Simulation summary

ordered Ta0.25Nb0.75N (C2/m, monoclinic) by PBEsol → density of states within about 0.2 eV of the Fermi energy 0.427 states/eV per atom
InGa2SbAs2 (P3m1, trigonal) by SevenNet-l3i5 (machine-learned potential) → GH 21.39 GPa, Young's modulus (Voigt–Reuss–Hill average) 55.27 GPa, C11 73.94 GPa, C12 29.75 GPa, C13 27.31 GPa, C33 81.80 GPa